{"formula": "the reaction SiH3Cl* → SiH2Cl* + H* on Si-terminated C54-TiSi2(111) precovered with 17.6 Ti per nm²", "case": "1.36 nm² cell", "xc": "harmonic transition-state theory on optB88-vdW//rev-vdW-DF2", "remark": "the same calculation in rev-vdW-DF2 missed its lab check on clean surfaces' barriers; the program warned about an electronic state; an adsorbed state may be short-lived; the path may rise further; only an estimate, as no saddle converged; may be too fast, as any rise to the separated fragments isn't counted; a reactant or product has no intact minimum; further bonds break past the saddle", "log10 of the backward rate constant in site⁻¹ s⁻¹ at 300 °C and unit coverages": -12.6}
{"formula": "the reaction Ru(cymene)(chd)* → Ru(cyclo[C(C(CH3)2)CHCHC(CH3)CHCH])(chd)* + H* on Ru(0001)", "case": "chd: 1,3-cyclohexadiene, cymene: p-cymene", "xc": "harmonic transition-state theory on rev-vdW-DF2", "remark": "this method missed its lab check on barriers; a bond is so stretched that an adsorbate may be little more than its pieces", "log10 of the backward rate constant in site⁻¹ s⁻¹ at 300 °C and unit coverages": -9.0}